First-principles data

- RbAg3Te2 (C2/m), (001) surface, ending in Rb over Te, from the bulk band edges: r2SCAN+rVV10 electron affinity χ 2.10 eV